First-principles data

Crystal, Space group, Case, Method, Result
Pd₁₄MnW, No. 123, "point defect W_Pd× (site 3 of 5), 32-site supercell", PBEsol, average DOS within approximately ±0.4 eV of the Fermi level 0.876 states/eV per atom; spin polarization near the Fermi level 4.62 %; net magnetic moment of the simulation cell (spin only) 7.817 μB; maximum spin magnetic moment on a single atom 3.831 μB
ZnNiMg₄, No. 69, "point defect Ag_Mg (site 2 of 2), 1 out of 16", GAM, average DOS within approximately ±0.4 eV of the Fermi level 0.415 states/eV per atom
FeMn₃P₂, No. 26, -, PBEsol, average DOS within approximately ±0.4 eV of the Fermi level 0.849 states/eV per atom; maximum spin magnetic moment on a single atom 2.288 μB
PtCoMo₆, No. 123, -, PBEsol, average DOS within approximately ±0.4 eV of the Fermi level 1.009 states/eV per atom
Zr5Te4, I4/m, -, PBEsol, average DOS within approximately ±0.4 eV of the Fermi level 0.651 states/eV per atom
W₃NbSe₆Te₂, No. 156, "point defect Nb_Te× (site 1 of 2), 36-site supercell", HSE06, average DOS within approximately ±0.4 eV of the Fermi level 0.275 states/eV per atom
TiHfSSe₃, No. 12, -, SOGGA, average DOS within approximately ±0.4 eV of the Fermi level 0.255 states/eV per atom
InHf₂Ba₃O₉, No. 164, "point defect Sr_Ba (site 1 of 2), 1 out of 6", HSE06, average DOS within approximately ±0.4 eV of the Fermi level 0.629 states/eV per atom
AlY₃N, No. 221, "point defect In_Al, 1 out of 8", PBEsol, average DOS within approximately ±0.4 eV of the Fermi level 0.378 states/eV per atom
PdNb₂, No. 129, "point defect Ag_Pd, 1 out of 8", HSE12s, average DOS within approximately ±0.4 eV of the Fermi level 0.670 states/eV per atom
AuCu7Sn8, P2/m, "neutral Cu vacancy (site 2 of 5), 32-atom cell", rev-vdW-DF2, average DOS within approximately ±0.4 eV of the Fermi level 0.344 states/eV per atom
Zn₅Ag₂Ir, No. 12, "point defect Zn_Ag×, 32-site supercell", HSE06, average DOS within approximately ±0.4 eV of the Fermi level 0.232 states/eV per atom